Computed values

eta-Hf3N2 [R-3m]; r2SCAN+SOC; ΔEf: -1.6 eV atom⁻¹
MgZnGa [F-43m, #216]; GAM; C44: 21.67 GPa; direction-averaged Drude plasma frequency: 7.178 eV; orientation-averaged ρλ product: 10.52 10⁻¹⁶ Ω m²; isotropic Poisson ratio (VRH): 0.313; polycrystalline longitudinal elastic wave velocity vl: 3.734 km s⁻¹; transverse acoustic velocity vT in polycrystalline form: 1.948 km s⁻¹
Pb2HgS3 [C2/m, #12]; r2SCANh; calculated band-gap energy: 1.2 eV
Ag2PbSe2Te [Cmc2_1, #36], using the Ag2SnSe2Te cell parameters; DFT-PBEsol; D(E) averaged from about 0.4 eV below to about 0.4 eV above EF: 0.494 states/eV per atom
InGa2P3 [I-4m2, #119], biaxial ε∥ = -1.5%, (001) plane; DFT-PBEsol; atomic volume: 21 Å³ per atom
LiSc3Pd4 [Im-3m, #229]; DFT-PBEsol; atomic volume: 17 Å³ per atom
ordered Ba0.5Ca0.5PdAl2 [Amm2, #38]; DFT-PBEsol; bulk modulus B: 54 GPa
ZrHfS3Te [P3m1]; r2SCAN+rVV10 (remark: without LO-TO splitting); highest phonon wavenumber at q = 0 (without LO–TO splitting): 324 cm-1